First-principles data

We ran r²SCAN on V2SnWS8 (Pmm2) (remark: doubtful: it includes the strain energy of another functional's geometry) and found that its enthalpy of formation is -0.70 eV atom⁻¹.
We ran MACE-MPA-0 (machine-learned potential) on RhIrNi2Al4 (Pmm2) and found that its enthalpy of formation is -0.83 eV atom⁻¹.
Measurements on GaAsO4 (P3121) find a formation enthalpy of -240.6 kcal/mol (298 K). When GaAsO4 (gallium arsenate) (Cmmm) is calculated with DFT-LDA, the enthalpy of formation is -1.68 eV atom⁻¹.
We ran GGA-PBEsol on MgTa2O6 (magnesium tantalate) (Amm2) and found that its enthalpy of formation is -2.71 eV atom⁻¹.
We ran vdW-DF2 on Sc2CuGa3 (P3m1) and found that its enthalpy of formation is -0.44 eV atom⁻¹.
When TaPd5 (C2/m) is calculated with MACE-MPA-0 (machine-learned potential), the enthalpy of formation is -0.41 eV atom⁻¹.
We ran r²SCAN on V4C (I41/amd) and found that its enthalpy of formation is -0.27 eV atom⁻¹.
When HfRu2As2 (I4/mmm) is calculated with DFT-LDA, the enthalpy of formation is -0.34 eV atom⁻¹.
We ran SCAN+rVV10 on SrNbNiAs2 (I-4m2) and found that its enthalpy of formation is -0.75 eV atom⁻¹.
We ran BEEF-vdW on Ba2Zn4AlGaIn2 (Amm2) and found that its enthalpy of formation is -0.29 eV atom⁻¹.
When TaSc2Ru3 (P4/mmm) is calculated with vdW-DF3-opt1, the enthalpy of formation is -0.63 eV atom⁻¹.
When MgZn2CdTe4 (Pm) is calculated with PET-OMat-S (machine-learned potential), the enthalpy of formation is -0.56 eV atom⁻¹.